DFT results

formula	method	remark	E_segr vs the solute in its ground-state site in bulk Ru (<0 = bound) [eV]
diffusion of Si along the (11-23)[1-100] symmetric tilt GB in hcp Ru	PBEsol	the same calculation in r2SCAN missed its lab check	-1.06